We ran r²SCAN with HSE06 band edges on interstitial Cr in luzonite-type AlGa3As4 (an ordered alloy, with the pure elements as reservoirs) (remark: a lower state may be missing; not checked against measurements) and found that its formation energy with Fermi level in mid gap is 1.91 eV and its most stable charge with Fermi level in mid gap is 1 e.
When interstitial Cl in AlGaSb2 (P-4m2, no. 115) (an ordered alloy, with the pure elements as reservoirs) is calculated with DFT-HSE06 (remark: a lower state may be missing; not checked against measurements), the formation energy with Fermi level in mid gap is 0.69 eV, the most stable charge with Fermi level in mid gap is -1 e, the formation energy with Fermi level at valence band top (charge +1) is 0.41 eV and the formation energy with Fermi level at valence band top (charge -1) is 1.24 eV.
When interstitial Mn in corundum-type gallia (with the pure elements as reservoirs) is calculated with r²SCAN with HSE06 band edges (remark: a lower state may be missing; an unsure finite-size correction; not checked against measurements), the formation energy with Fermi level in mid gap is -0.23 eV and the most stable charge with Fermi level in mid gap is 3 e.
We ran DFT-HSE06 on interstitial Ni in In4AsP3 (P-43m, no. 215) (an ordered alloy, with the pure elements as reservoirs) (remark: a lower state may be missing; a hybrid suits this metal reservoir poorly; not checked against measurements) and found that its formation energy with Fermi level in mid gap is 0.73 eV, its most stable charge with Fermi level in mid gap is 1 e, its formation energy with Fermi level at valence band top (charge +1) is 0.16 eV and its formation energy with Fermi level at valence band top (charge 0) is 1.16 eV.